At the HSE06 on r2SCAN geometries level, a Ga atom (bonded to 4 O; 2.66 Å from the defect) at an O vacancy (charge 0; the missing O was bonded to 3 Ga; nearest metals Ga at 1.5 Å, Ga at 1.7 Å, Ga at 2.7 Å, Zn at 3.1 Å and Zn at 3.2 Å) in amorphous Ga-Zn oxide (Ga:Zn = 1:1) (remark: such values missed their lab check; a learned potential made the glass) shows a quadrupole coupling C_Q of ⁷¹Ga of 20.9 MHz.

According to B2GP-PLYP-D3(BJ)//ωB97X-D3(BJ), the gas-phase ion-pair formation e⁻ + GeEt2 → GeEt⁺ + C2H5⁻ + e⁻ (remark: not checked against measurements) has a thermochemical threshold energy at 0 K of 9.68 eV.